Computed values

According to r²SCAN+rVV10, PtBiSb in P213 has a net magnetization of 0.00 μB per atom.
According to r²SCAN+rVV10, Cs1 Ir1 Pt5 S10 Te2 in #10 has a net magnetization of 0.00 μB per atom.
At the r2SCAN level, dibarium silicide in #189 shows a net magnetization of 0.00 μB per atom.
At the r²SCAN+rVV10 level, ordered AcSb0.5As0.5 in #194 shows a net magnetization of 0.00 μB per atom.
According to r²SCAN+rVV10, Bi1 In3 Te4 in #139 has a net magnetization of 0.00 μB per atom.
At the r²SCAN+rVV10 level, B1 Be3 N4 O1 P1 in #4 shows a net magnetization of 0.00 μB per atom.
According to r2SCAN, Al5 Cs1 Ga2 Ge2 Si9 Th6 in #187 has a net magnetization of 0.00 μB per atom.
According to r²SCAN+U, K3WO5 in C2/c has a net magnetization of 0.11 μB per atom.
According to PBEsol, Al1 Nb1 Ti1 in #107 has a net magnetization of 0.00 μB per atom.
At the r2SCAN level, Na2 Nb3 O6 in #193 shows a net magnetization of 0.00 μB per atom.
According to r2SCAN, MgNi4In in F-43m has a net magnetization of 0.00 μB per atom.
At the r2SCAN level, N6 Sc2 W3 in #193 shows a net magnetization of 0.00 μB per atom.
At the r2SCAN level, Ge2 In1 La4 Na1 Te3 in #156 shows a net magnetization of 0.00 μB per atom.
According to r²SCAN+rVV10, Hf2 N2 O1 in #1 has a net magnetization of 0.00 μB per atom.
At the r2SCAN level, Ga7 Gd8 Mn1 O24 in #14 (remark: the magnetic order is undecided) shows a net magnetization of 0.00 μB per atom.
At the r2SCAN level, MnP-type PtGe in Pnma shows a net magnetization of 0.00 μB per atom.